TaW7 [P4/mmm, No. 123], +2% biaxial strain in the (100) plane / PBEsol / mean density of states in a window of roughly ±0.2 eV centred on EF 0.383 states/eV per atom / strain energy 20.06 meV/atom / average in-plane normal stress (+ tensile, − compressive) 9.713 GPa
thallium nitrite [P3121, No. 152], -1.2% biaxial strain in the (0001) plane / r2SCAN / atomic volume 16 Å3/atom
Cs2KCrBrCl5 [I4mm, No. 107] / LAK (remark: doubtful: it includes the strain energy of another functional's geometry) / formation energy per atom -2.1 eV/atom
Fe2Co7Pt3 [Cm, No. 8], -2% biaxial strain in the (001) plane / HSE06 (remark: doubtful: the cells may be in different spin or electronic states, so their differences needn't come from the stated change) / mean density of states in a window of roughly ±0.4 eV centred on EF 0.339 states/eV per atom / spin polarisation in the vicinity of the Fermi level -37.43 % / max. atomic spin moment ms 3.357 μ_B
FeCo3N [Pm-3m, No. 221] / PET-OMat-S (machine-learned potential) / formation energy per atom 0.0 eV/atom
CsKCuBrCl6 [P42/mmc, No. 131] / r2SCAN / reciprocal of the direction-averaged inverse hole effective mass 0.614 m₀ / energy relative to the ordered I-4m2 structure -0.342 meV/atom
Pt6HfGe4 [P-6m2, No. 187] / r2SCAN / C33 225.7 GPa / C44 49.88 GPa / νH 0.389 / longitudinal sound velocity vl (polycrystalline) 3.855 km/s / polycrystalline transverse sound velocity 1.642 km/s / θD from elastic constants 217.4 K
FeNiSb [P-62m] / MACE-MPA-0 (machine-learned potential) (remark: not the ground state) / C44 13.00 GPa / νH 0.407 / longitudinal sound velocity vl (polycrystalline) 4.091 km/s / polycrystalline transverse sound velocity 1.619 km/s / θD from elastic constants 220.3 K